Simulation summary

- WSiC2 (R3m), C_Si⁰, 28-atom cell: DFT-PBEsol average nearest-neighbor outward relaxation at the defect site -0.278 angstrom, largest host-atom relaxation distance 0.350 angstrom